Calculated properties

r2SCAN run on La1 N4 P1 Zn2 (space group No. 121) finished: electrons per atom (filled shells, P 3p) = 1.2, band centre from the valence band top (filled shells, P 3p) = -5.42 eV, electrons per atom (filled shells, N 2p) = 4.4, band centre from the valence band top (filled shells, N 2p) = -3.20 eV
r²SCAN+rVV10 run on Ca2 Cs2 Np1 S6 (space group No. 12) finished: electrons per atom (filled shells, Cs 5p) = 6.0, band centre from the valence band top (filled shells, Cs 5p) = -7.68 eV, electrons per atom (filled shells, Np 6d) = 2.8, electrons per atom (filled shells, Np 5f) = 3.9, band centre from the valence band top (filled shells, Np 5f) = -0.85 eV, electrons per atom (filled shells, S 3p) = 4.8
r2SCAN run on Co1 La2 Mg1 Sr1 (space group No. 123) finished: electrons per atom (filled shells, La 5d) = 2.6, band centre from the Fermi level (filled shells, La 5d) = -1.51 eV, electrons per atom (filled shells, La 4f) = 0.2, band centre from the Fermi level (filled shells, La 4f) = -1.23 eV, electrons per atom (filled shells, Co 3d) = 8.0, band centre from the Fermi level (filled shells, Co 3d) = -1.73 eV
r2SCAN run on Co1 Ga1 Hf2 (space group No. 11) finished: electrons per atom (filled shells, Hf 5d) = 3.0, band centre from the Fermi level (filled shells, Hf 5d) = -2.16 eV, electrons per atom (filled shells, Co 3d) = 7.8, band centre from the Fermi level (filled shells, Co 3d) = -2.11 eV, electrons per atom (filled shells, Ga 4s) = 1.2, band centre from the Fermi level (filled shells, Ga 4s) = -6.91 eV
r2SCAN run on Cs2CdSnO4 (space group I-4) finished: electrons per atom (filled shells, Sn 5p) = 1.0, band centre from the valence band top (filled shells, Sn 5p) = -2.48 eV, electrons per atom (filled shells, O 2p) = 5.2, band centre from the valence band top (filled shells, O 2p) = -1.23 eV
r²SCAN+rVV10 run on C26H32N2 (space group P-1) finished: electrons per atom (filled shells, C 2p) = 2.8, band centre from the valence band top (filled shells, C 2p) = -5.31 eV, electrons per atom (filled shells, H 1s) = 0.7, band centre from the valence band top (filled shells, H 1s) = -5.57 eV, electrons per atom (filled shells, N 2p) = 3.4, band centre from the valence band top (filled shells, N 2p) = -4.02 eV
r2SCAN run on Ga1 O3 Rh1 (space group No. 148) finished: electrons per atom (filled shells, O 2p) = 4.9, band centre from the valence band top (filled shells, O 2p) = -4.43 eV
r2SCAN run on Ge1 Ir3 La2 (space group No. 166) finished: electrons per atom (filled shells, Ge 4s) = 1.3, band centre from the Fermi level (filled shells, Ge 4s) = -9.59 eV, electrons per atom (filled shells, Ge 4p) = 2.8, band centre from the Fermi level (filled shells, Ge 4p) = -3.98 eV
r2SCAN run on TiWMoCr (space group F-43m) finished: electrons per atom (filled shells, Cr 3d) = 5.1, band centre from the Fermi level (filled shells, Cr 3d) = -1.82 eV
r²SCAN+U+rVV10 run on Cl12 Cu3 Pa1 Rb2 (space group No. 12) finished: electrons per atom (filled shells, Rb 4p) = 6.0, band centre from the Fermi level (filled shells, Rb 4p) = -10.61 eV, electrons per atom (filled shells, Cu 3d) = 9.5, band centre from the Fermi level (filled shells, Cu 3d) = -3.58 eV, electrons per atom (filled shells, Pa 6d) = 2.5, electrons per atom (filled shells, Pa 5f) = 1.6
r²SCAN+rVV10 run on Mn1 Pt3 Te8 (space group No. 166) finished: electrons per atom (filled shells, Te 5p) = 4.2, band centre from the Fermi level (filled shells, Te 5p) = -3.29 eV
r2SCAN run on Sn3Ge (space group P-4m2) finished: electrons per atom (filled shells, Ge 4p) = 2.8, band centre from the Fermi level (filled shells, Ge 4p) = -3.20 eV
r²SCAN+U run on Ba1 Fe2 O4 (space group No. 36) finished: electrons per atom (filled shells, Ba 5p) = 5.9, band centre from the valence band top (filled shells, Ba 5p) = -10.58 eV, electrons per atom (filled shells, Fe 3d) = 5.8, band centre from the valence band top (filled shells, Fe 3d) = -4.51 eV, electrons per atom (filled shells, O 2p) = 5.2, band centre from the valence band top (filled shells, O 2p) = -2.04 eV
r2SCAN run on Rb2Cd2PoO6 (space group C2/m) finished: electrons per atom (filled shells, Rb 4p) = 6.0, band centre from the valence band top (filled shells, Rb 4p) = -9.66 eV, electrons per atom (filled shells, Cd 4d) = 10, band centre from the valence band top (filled shells, Cd 4d) = -6.32 eV, electrons per atom (filled shells, Po 6p) = 1.4, band centre from the valence band top (filled shells, Po 6p) = -4.11 eV
r²SCAN+U run on Ca1 Cr1 La1 O6 Ti1 (space group No. 7) finished: electrons per atom (filled shells, Ti 3d) = 1.9, band centre from the valence band top (filled shells, Ti 3d) = -4.07 eV, electrons per atom (filled shells, O 2p) = 5.0, band centre from the valence band top (filled shells, O 2p) = -3.11 eV
r2SCAN run on Ni1 P1 Tm1 (space group No. 194) finished: electrons per atom (filled shells, Tm 5d) = 2.2, electrons per atom (filled shells, Ni 3d) = 8.9, band centre from the Fermi level (filled shells, Ni 3d) = -2.16 eV, electrons per atom (filled shells, P 3p) = 3.9, band centre from the Fermi level (filled shells, P 3p) = -4.09 eV
r²SCAN+rVV10 run on Ba2 Hf1 Se6 Ti1 (space group No. 166) finished: electrons per atom (filled shells, Ba 5p) = 6.0, band centre from the Fermi level (filled shells, Ba 5p) = -13.47 eV, electrons per atom (filled shells, Hf 5d) = 2.9, electrons per atom (filled shells, Ti 3d) = 2.7, band centre from the Fermi level (filled shells, Ti 3d) = -3.09 eV, electrons per atom (filled shells, Se 4p) = 4.8
r2SCAN run on Al9 Au2 Sr3 (space group No. 71) finished: electrons per atom (filled shells, Au 5d) = 9.6, band centre from the Fermi level (filled shells, Au 5d) = -5.60 eV, electrons per atom (filled shells, Al 3p) = 2.4, band centre from the Fermi level (filled shells, Al 3p) = -2.88 eV
r2SCAN run on Co1 Ga2 Rh1 (space group No. 225) finished: electrons per atom (filled shells, Co 3d) = 7.9, band centre from the Fermi level (filled shells, Co 3d) = -1.93 eV, electrons per atom (filled shells, Rh 4d) = 8.4, band centre from the Fermi level (filled shells, Rh 4d) = -3.10 eV, electrons per atom (filled shells, Ga 4s) = 1.0, band centre from the Fermi level (filled shells, Ga 4s) = -7.97 eV
r²SCAN+rVV10 run on La3 Pa1 S7 (space group No. 63) finished: electrons per atom (filled shells, S 3p) = 4.6, band centre from the valence band top (filled shells, S 3p) = -1.99 eV
r2SCAN run on Sr2ZnGa3 (space group Fmmm) finished: electrons per atom (filled shells, Zn 3d) = 10, band centre from the Fermi level (filled shells, Zn 3d) = -7.23 eV, electrons per atom (filled shells, Ga 4s) = 1.3, band centre from the Fermi level (filled shells, Ga 4s) = -6.22 eV, electrons per atom (filled shells, Ga 4p) = 2.8, band centre from the Fermi level (filled shells, Ga 4p) = -1.91 eV
r2SCAN run on Ni2 Pd3 Pt3 (space group No. 71) finished: electrons per atom (filled shells, Ni 3d) = 8.6, band centre from the Fermi level (filled shells, Ni 3d) = -2.24 eV, electrons per atom (filled shells, Pd 4d) = 9.3, band centre from the Fermi level (filled shells, Pd 4d) = -2.99 eV, electrons per atom (filled shells, Pt 5d) = 9.0, band centre from the Fermi level (filled shells, Pt 5d) = -3.17 eV
r2SCAN run on Hf3 Si4 Zr1 (space group No. 6) finished: electrons per atom (filled shells, Hf 5d) = 3.3, band centre from the Fermi level (filled shells, Hf 5d) = -2.71 eV, electrons per atom (filled shells, Zr 4d) = 3.3, band centre from the Fermi level (filled shells, Zr 4d) = -2.53 eV, electrons per atom (filled shells, Si 3p) = 2.9, band centre from the Fermi level (filled shells, Si 3p) = -4.06 eV
r2SCAN run on CaYAg10 (space group Pmmm) finished: electrons per atom (filled shells, Y 4d) = 2.0, band centre from the Fermi level (filled shells, Y 4d) = -2.22 eV, electrons per atom (filled shells, Ag 4d) = 9.9, band centre from the Fermi level (filled shells, Ag 4d) = -4.94 eV
r²SCAN+rVV10 run on C10H16BrN2S4Sb (space group No. 2) finished: electrons per atom (filled shells, Sb 5p) = 2.1, band centre from the valence band top (filled shells, Sb 5p) = -2.93 eV, electrons per atom (filled shells, C 2p) = 2.8, band centre from the valence band top (filled shells, C 2p) = -5.02 eV, electrons per atom (filled shells, S 3p) = 4.2, band centre from the valence band top (filled shells, S 3p) = -2.21 eV
r2SCAN run on Ga4 Ru5 W1 (space group No. 123) finished: electrons per atom (filled shells, W 5d) = 4.6, band centre from the Fermi level (filled shells, W 5d) = -3.78 eV, electrons per atom (filled shells, Ru 4d) = 7.4, band centre from the Fermi level (filled shells, Ru 4d) = -2.49 eV, electrons per atom (filled shells, Ga 4s) = 0.9, band centre from the Fermi level (filled shells, Ga 4s) = -7.60 eV
r2SCAN run on Sc6MgFe2 (space group Immm) finished: electrons per atom (filled shells, Sc 3d) = 1.9, band centre from the Fermi level (filled shells, Sc 3d) = -1.16 eV, electrons per atom (filled shells, Fe 3d) = 6.9, band centre from the Fermi level (filled shells, Fe 3d) = -2.32 eV
r2SCAN run on B1 In2 Pt2 Rh4 (space group No. 139) finished: electrons per atom (filled shells, Rh 4d) = 8.3, band centre from the Fermi level (filled shells, Rh 4d) = -2.43 eV, electrons per atom (filled shells, Pt 5d) = 8.9, band centre from the Fermi level (filled shells, Pt 5d) = -3.64 eV, electrons per atom (filled shells, In 5s) = 1.1, band centre from the Fermi level (filled shells, In 5s) = -6.36 eV
r²SCAN+U run on B1 H3 Na1 O10 P2 V1 (space group No. 15) finished: electrons per atom (filled shells, V 3d) = 3.1, band centre from the valence band top (filled shells, V 3d) = -2.14 eV, electrons per atom (filled shells, H 1s) = 0.4, band centre from the valence band top (filled shells, H 1s) = -8.48 eV, electrons per atom (filled shells, B 2p) = 1.1, band centre from the valence band top (filled shells, B 2p) = -8.02 eV
r²SCAN+U+rVV10 run on CuAu2InO6 (space group C2/c) finished: electrons per atom (filled shells, Cu 3d) = 9.1, band centre from the valence band top (filled shells, Cu 3d) = -4.03 eV, electrons per atom (filled shells, Au 5d) = 8.7, band centre from the valence band top (filled shells, Au 5d) = -4.00 eV, electrons per atom (filled shells, In 5s) = 0.6, band centre from the valence band top (filled shells, In 5s) = -4.77 eV
r2SCAN run on CrCmPoO6 (space group P-31c) finished: electrons per atom (filled shells, Cr 3d) = 4.0, band centre from the valence band top (filled shells, Cr 3d) = -2.47 eV, electrons per atom (filled shells, Cm 6d) = 1.0, band centre from the valence band top (filled shells, Cm 6d) = -4.03 eV, electrons per atom (filled shells, Cm 5f) = 7.1, band centre from the valence band top (filled shells, Cm 5f) = -1.62 eV
r2SCAN run on In1 N1 Sc2 (space group No. 63) finished: electrons per atom (filled shells, Sc 3d) = 1.7, band centre from the Fermi level (filled shells, Sc 3d) = -2.51 eV, electrons per atom (filled shells, In 5s) = 1.1, band centre from the Fermi level (filled shells, In 5s) = -6.28 eV, electrons per atom (filled shells, In 5p) = 2.4, band centre from the Fermi level (filled shells, In 5p) = -2.97 eV